- interstitial-type O defect near the boundary of non-crystalline Al2O3 on non-crystalline In3GaZn2O8, in a-Al2O3, 0.3 Å from interface 1, nearest neighbours 3 Al (q = 0) and 3 Al + 1 In (q = -2): TASK (remark: one site in one model; the defect moves or rebonds away from this site; the same calculation in HSE06 missed its lab check) thermodynamic charge-state transition energy (0/-2) measured from the valence band top of amorphous In3GaZn2O8 0.59 eV